Within transition-state theory on r2SCAN+rVV10, the etch step (*NH)(*O)2SiF + HF(g) + HF(g) → (*NH)(*O)SiF2 + *OH + HF(g) (HF breaking the Si-O back bond, with a second HF as the proton's relay; NH in place of one of the site's O neighbours) on single-silanol-terminated (101) surface of α-cristobalite SiO2 with a hydroxyl density of 4.9 nm⁻² (1.63 nm² cell) (remark: this method missed its lab check on barriers; a higher saddle may lie on the way) is found to have a log10 of the rate constant of crossing the barrier in s⁻¹ (from the adsorbed state, 25 °C) of -12.8 and a log10 of the rate constant of crossing the barrier in s⁻¹ (from the adsorbed state, 250 °C) of -2.3.